Simulation summary

MnPtSe4 [C2/m], sheet, 1 layer / rev-vdW-DF2+U (remark: not the ground state) / net magnetization 0.5 μB per atom
Fe4Rh5Cu [P4/mmm], (101) facet, film 8.8 angstroms in thickness / HISS / net magnetization 1.9 μB per atom